At the r²SCAN level, the (100) surface of SnTe3 [P4/nmm] (6.6 Å film) shows a mean density of states in a window of roughly ±0.2 eV centred on EF of 0.310 states/eV per atom.
According to HSE, BaAl2Ge2 [I4/mmm] has a mean density of states in a window of roughly ±0.2 eV centred on EF of 0.148 states/eV per atom.
According to r²SCAN, the (010) Ag2AlMn2S6 surface [C2/m] (15.2 Å thick film) has a mean density of states in a window of roughly ±0.2 eV centred on EF of 0.220 states/eV per atom, a degree of spin polarisation around EF of 58.39 % and a max. atomic spin moment ms of 3.569 μ_B.
At the SOGGA level, the (100) IrLaP2Ru surface [P4/nmm] (8.4 Å thick film) shows a mean density of states in a window of roughly ±0.2 eV centred on EF of 0.579 states/eV per atom.